Computed values

When L10 NiPd is calculated with r2SCAN (remark: doubtful: the cell and its end members may not have kept one structure), the mixing energy relative to Ni and Pd in the Fm-3m structure is 26.90 meV per atom.